Simulation summary

Ni3Pd6Sn2Bi in #156
functional: SevenNet-l3i5 (machine-learned potential)
formation energy per atom: -0.23 eV per atom

HgBe7S5Se3 in #156
functional: HSE
remark: doubtful: it includes the strain energy of another functional's geometry
formation energy per atom: -0.90 eV per atom